Formula  Space group  Case  Functional  Result
Ba3FeN3  P63/m  P replacing N (PN), 1 out of 12  BLYP  density of states within about 0.4 eV of the Fermi level 0.354 states/eV per atom; net spin moment of the cell 0.062 μB; largest spin moment on one atom 1.578 μB
HfNbCuSi2  C2/m  -  PBEsol  density of states within about 0.4 eV of the Fermi level 0.287 states/eV per atom
Ba2TiFeO6  Fm-3m  Zr replacing Ti (ZrTi), 1 out of 4  r2SCAN  density of states within about 0.4 eV of the Fermi level 0.155 states/eV per atom; spin polarisation near the Fermi level 89.07 %; net spin moment of the cell 16 μB; largest spin moment on one atom 3.719 μB
Cr4CP3  C2  -  r2SCAN  formation energy 0.12 eV per atom